Computed values

Crystal  Symmetry  Method  Calculated minimum direct band gap [eV]
nickel ultraphosphate  P2<sub>1</sub>/c  r2SCAN+U  5.06